DFT results

Ta9MoNb2C6 in Cm, monoclinic, short dopant–dopant distance; r2SCAN; minimum distance between the two molybdenum atoms: 3.067 angstrom